Calculated properties

Compound	Symmetry	Theory	E$_{form}$ [eV/atom]
BaCa$_{3}$MgTe$_{5}$	Cm, #8	r²SCAN	-1.73